| Formula | Space group | System | Method | Remark | Result |
|---|---|---|---|---|---|
| perovskite modification of CaZrO3 | - | orthorhombic Pnma, zero stress | r2SCAN+rVV10 | not checked against measurements | mean distance between calcium and its coordinating neighbours 2.438 angstrom; shortest Ca–ligand distance 2.316 angstrom; ECoN(Ca) 6.3; maximum displacement d_max of Ca from its ideal site 0.31 angstrom; mean distance between zirconium and its coordinating neighbours 2.098 angstrom; shortest Zr–ligand distance 2.093 angstrom |
| H-transfer step from adsorbed CH3CC to the Cu(111) surface, CH3CC* → CH2CC* + H* | - | - | harmonic transition-state theory on r2SCAN+rVV10//rev-vdW-DF2 | the same calculation in rev-vdW-DF2 missed its lab check on barriers | lg(k_fwd/s⁻¹) at 200 °C 0.4; lg(k_fwd/s⁻¹) at 300 °C 2.4; lg(k_fwd/s⁻¹) at 400 °C 3.9; log10 of the backward rate constant in site⁻¹ s⁻¹ at 300 °C and unit coverages 6.7 |
| OH⁻ attack on a SiF3-OSiH3 cluster representing SiO2 with Si–O bond rupture in aqueous medium | - | 1 M etchant, 3 more waters treated explicitly, associative channel | r2SCAN-D4/SMD//B3LYP-D4 | this method missed its lab check | Gibbs energy change ΔG for forming the prereaction complex from the separated reactants at 25 °C 29.1 kJ mol⁻¹; ΔG for forming the first intermediate, an adduct, from the separate reactants at 25 °C -73.3 kJ mol⁻¹; free energy of the second transition state (formation of the Si–O bond) relative to the isolated reactants at 25 °C -47.5 kJ mol⁻¹; relative Gibbs energy of the adduct INT2 (25 °C, separated reactants as zero) -48.9 kJ mol⁻¹; ΔG(separated reactants → TS3) at 25 °C with 2 H transfers in TS3 -18.4 kJ mol⁻¹; Gibbs free energy of the third intermediate (adduct) relative to the separated reactants at 25 °C -27.9 kJ mol⁻¹ |
| GaN | - | F–B defect pair (F_N–B_Ga), charge 0, C3v symmetry, local vibrational mode: the 4th highest of 5, 2-fold degenerate, in a phonon gap | r2SCAN | its lab check passed, but had no case like this | isotopic shift Δν in the harmonic approximation (¹⁰B relative to ¹¹B at the B atom of the defect) 3.7 cm^-1 |
| Os2Al3 | I4/mmm, No. 139 | O interstitial (O_i) | RPBE + defect scattering theory | not checked against measurements; spin-orbit coupling would change it | Tr(Δρ_0)/(3c) (c → 0) 51.1 μΩ cm per at.% |
| aqueous conversion of [Fe(C3H2O4)(H2O)4]⁺ (octahedral, sextet, ligand bound by 2 carboxyl O) to [Fe(C3H3O4)(OH)(H2O)4]⁺ (octahedral, sextet, ligand bound by 1 carboxyl O, protonated at carboxyl O) | - | balanced by liquid water; ligand, in any protonation state: malonate | ωB97M-V/SMD//B3LYP-D4 with no outer waters | not checked against measurements | change in standard Gibbs free energy at 25 °C 17.7 kJ mol⁻¹ |
| dried a-SiO2 with strained, exposed Si sites and 1.4 free OH/nm² | - | reaction O-H* + SiHCl3 → O-SiHCl2* + HCl, 1.45 nm² surface unit cell | rev-vdW-DF2//r2SCAN+rVV10 | not checked against measurements; one patch of a glass that a learned potential made; the slab has a lower form | reaction energy to the adsorbed products, relative to the separated reactants -0.71 eV; overall energy change of reaction from isolated reactants to isolated products -0.48 eV; gaseous product desorption energy 0.23 eV |
| oxygen vacancy in 2:1:2 amorphous In-Ga-Zn oxide (In:Ga:Zn cation ratio) | - | Δμ = 0 relative to ½O2, E_F = CBM, sample 1 with 161 atoms | DD-PBE0 | a learned potential made the glass; not checked against measurements | E_f at the most stable site (q = +2) 2.46 eV; E_f at the most stable site (q = 0) 2.69 eV |